| formula | system | method | remark | NQCC C_Q for ¹⁷O [MHz] |
|---|---|---|---|---|
| InGaZnO4 (amorphous, low density, 5.24 g/cm³) | O atom (bonded to 1 In and 2 Zn at 1.87 to 2.02 Å), defect-free, quenched sample 3 | r2SCAN with semicore states | such values missed their lab check; a learned potential made the glass | 5.30 |